According to DFT (r2SCAN), Mg2Ni2In (Immm) has a PDOS(EF) of nickel 3d orbitals per eV per atom of Ni of 0.48, a PDOS(EF) of indium 5s orbitals per eV per atom of In of 0.068 and a PDOS(EF) of indium 5p orbitals per eV per atom of In of 0.55.

At the DFT (r2SCAN) level, Sc2TlP (R-3m) shows a PDOS(EF) of scandium 3d orbitals per eV per atom of Sc of 0.74, a PDOS(EF) of thallium 6s orbitals per eV per atom of Tl of 0.025, a PDOS(EF) of thallium 6p orbitals per eV per atom of Tl of 0.45 and a PDOS(EF) of phosphorus 3p orbitals per eV per atom of P of 0.045.

At the DFT (r2SCAN) level, tetragonal Fe5NbZr4 (P4/mmm) shows a PDOS(EF) of zirconium 4d orbitals per eV per atom of Zr of 0.37, a PDOS(EF) of niobium 4d orbitals per eV per atom of Nb of 0.76 and a PDOS(EF) of iron 3d orbitals per eV per atom of Fe of 0.41.

According to DFT (r2SCAN), cubic AgZn7 (Fm-3m) has a PDOS(EF) of silver 4d orbitals per eV per atom of Ag of 0.067 and a PDOS(EF) of zinc 3d orbitals per eV per atom of Zn of 0.010.

According to DFT (r2SCAN), Mg2Pd3Al5 (Cmc21) has a PDOS(EF) of palladium 4d orbitals per eV per atom of Pd of 0.14 and a PDOS(EF) of aluminum 3p orbitals per eV per atom of Al of 0.35.

According to DFT (r2SCAN), monoclinic Ce6NO5 (C2/m) has a PDOS(EF) of cerium 5d orbitals per eV per atom of Ce of 0.34, a PDOS(EF) of cerium 4f orbitals per eV per atom of Ce of 0.58, a PDOS(EF) of oxygen 2p orbitals per eV per atom of O of 0.019 and a PDOS(EF) of nitrogen 2p orbitals per eV per atom of N of 0.028.

According to DFT (r2SCAN), tetragonal CuFeNi2 (I4/mmm) has a PDOS(EF) of iron 3d orbitals per eV per atom of Fe of 0.46, a PDOS(EF) of nickel 3d orbitals per eV per atom of Ni of 0.41 and a PDOS(EF) of copper 3d orbitals per eV per atom of Cu of 0.14.

According to DFT (r2SCAN), orthorhombic BaIn4Sr2 (Immm) has a PDOS(EF) of barium 5d orbitals per eV per atom of Ba of 0.52, a PDOS(EF) of strontium 4d orbitals per eV per atom of Sr of 0.40, a PDOS(EF) of indium 5s orbitals per eV per atom of In of 0.021 and a PDOS(EF) of indium 5p orbitals per eV per atom of In of 0.46.